r2SCAN+U run on V4O7 (space group P-1) finished: bulk modulus B = 217 GPa